DFT results

- AlGaS3 (Cm): PET-MAD-S 1.6 (machine-learned potential) bulk modulus 77 GPa
- Zn5S3SeTe (Imm2): PET-OMAD-S+D3(BJ) (machine-learned potential) bulk modulus 73 GPa
- AlGaAs2 (P4/mmm): GGA-PBE bulk modulus 77 GPa
- Nb3TaC4 (Pm-3m): PET-MAD-S 1.6 (machine-learned potential) bulk modulus 222 GPa
- SnGeSi4 (P3m1): GGA-PBE bulk modulus 70 GPa
- Zn4HgSe3Te2 (R3m): Stillinger-Weber (force field) bulk modulus 68 GPa
- Al4ScYN6 (Cm): PET-MAD-S 1.6 (machine-learned potential) bulk modulus 164 GPa
- IrTiO4 (Cmmm): SevenNet-l3i5 (machine-learned potential) bulk modulus 233 GPa
- Sc4YN5 (C2/m): MACE-MPA-0 (machine-learned potential) bulk modulus 179 GPa
- rock-salt GeTe: GGA-PBEsol bulk modulus 58 GPa [experiment: GeTe (R3m): bulk modulus 49.9 GPa]
- Bi4S3Se3 (C2/m): SevenNet-0+D3(BJ) (machine-learned potential) bulk modulus 43 GPa
- IrCoSi2 (P21): GGA-PBE bulk modulus 237 GPa
- Sn2SiGeO8 (Pmmm): rigid-ion Morse (force field) bulk modulus 251 GPa
- Bi2Sb2Se3Te2S (Cm): PET-MAD-S 1.6+D3(BJ) (machine-learned potential) bulk modulus 26 GPa
- Li4Sc2BiSbS8 (P-1): MACE-MPA-0 (machine-learned potential) bulk modulus 48 GPa
- CsRb3Cl4 (Im-3m): vdW-DF-cx bulk modulus 24 GPa
- Mn2CoNi (P4/mmm): PET-OMat-S (machine-learned potential) bulk modulus 168 GPa
- In3AlSb2As2 (Cmm2): GGA-PBEsol bulk modulus 50 GPa
- InGaAl2O6 (Cm): SevenNet-0+D3(BJ) (machine-learned potential) bulk modulus 152 GPa
- Al5PAs3Sb (Imm2): PET-MAD-S 1.6+D3(BJ) (machine-learned potential) bulk modulus 68 GPa
- Ga2InAl5Te3Se5 (Pm): MACE-MPA-0+D3(BJ) (machine-learned potential) bulk modulus 28 GPa
- NiFeSe2 (P-3m1): GGA-PBE bulk modulus 125 GPa
- MgZnGe2O6 (Cm): rigid-ion Morse (force field) bulk modulus 134 GPa
- Ti4CS (I-4m2): PET-OMat-S (machine-learned potential) bulk modulus 123 GPa
- TiSiO4 (Cmmm): SevenNet-0 (machine-learned potential) bulk modulus 240 GPa
- ZnMgCdO3 (P1): MACE-MPA-0 (machine-learned potential) bulk modulus 99 GPa
- PdTiZr2Si4 (Pm): PET-OMAD-S (machine-learned potential) bulk modulus 136 GPa
- Ag4PtIr3 (P-6m2): PET-OMat-S (machine-learned potential) bulk modulus 183 GPa
- MoW2TeO12 (P1): MACE-MPA-0 (machine-learned potential) bulk modulus 76 GPa
- Sn2CdMgO6 (R3): GGA-PBEsol bulk modulus 145 GPa
- Be2I3Br (Cm): PBE+D3(BJ) bulk modulus 9 GPa
- In2Ga3Sb5 (Imm2): MACE-MPA-0 (machine-learned potential) bulk modulus 45 GPa